With r2SCAN, we obtain for a (130)-oriented AlSiY surface (Cmcm, No. 63) a workfunction of 3.9 eV. With r2SCAN, we obtain for a (001)-oriented AcGeRu surface (P4/nmm, No. 129) a workfunction of 2.2 eV. With r2SCAN, we obtain for a (10-10)-oriented AlN2Ta surface (P6_3/mmc, No. 194) a workfunction of 3.7 eV. Calculations on a (101)-oriented GeKRh surface (Pnma, No. 62) with r2SCAN yield a workfunction of 2.6 eV. Calculations on a (112)-oriented Ge3Sr5 surface (I4/mcm, No. 140) with PBE yield a workfunction of 2.2 eV. Calculations on a (010)-oriented CuLa2Si2 surface (Cmcm, No. 63) with r2SCAN yield a workfunction of 2.2 eV. With r2SCAN+rVV10, we obtain for the (111) surface of Ba2Pd (Fm-3m) a workfunction of 2.4 eV. With PBE, we obtain for the (110) surface of ThSi2-type BaGe2 (I41/amd) a workfunction of 3.1 eV. With r2SCAN, we obtain for a (011)-oriented IrPtSi surface (Pnma, No. 62) a workfunction of 5.1 eV. With r2SCAN, we obtain for a (0001)-oriented Ba2Ge4Th3 surface (P-3m1, No. 164) a workfunction of 2.3 eV. With r2SCAN, we obtain for a (101)-oriented B2CLaRh2 surface (I4/mmm, No. 139) a workfunction of 2.7 eV. With r2SCAN+rVV10, we obtain for a (110)-oriented B2Ir surface (Pmmn, No. 59) a workfunction of 4.7 eV.